r2SCAN run on Mo occupying Si sites at the coincidence-lattice interface of tetragonal WSi2(110) against Ti-terminated TiN(111), most favorable segregation site, 1 solute per 0.71 nm², supercell with 4:9 surface cells, rotation angle 0.2°, in-plane strains in TiN of 1.2% and 0.4% (remark: an idealized interface, with no sites tried inside the TiN) finished: shortest Mo–Si interatomic distance involving the solute = 2.60 Å, shortest Mo–W interatomic distance involving the solute = 2.61 Å, shortest Mo–Ti interatomic distance involving the solute = 2.65 Å, shortest Mo–N interatomic distance involving the solute = 3.36 Å, Bader charge of the Mo solute = -0.11 e, Hirshfeld magnetic moment on the Mo solute atom = 0.00 μB